Task: estimate the PBEsol ΔSCF on r2SCAN+rVV10 geometries result for an O atom (in C4H10O2Sb; bonded to C and Sb) of the adsorbed product of the step O-H* + Sb(OEt)3 → O-Sb(OEt)2* + EtOH on α-cristobalite SiO2(101) with 4.9 single silanols per nm² (coverage 0.61 per nm²) (remark: its lab check passed, but had no case like this; the product may have lower forms; less sure, as electrons probably drifted into a level that the hole pulls down).
Answer: BE(O 1s) relative to E_vac of the surface prior to adsorption (single-line experimental calibration) 536.98 eV and ΔBE(O 1s) vs. the substrate peak -0.96 eV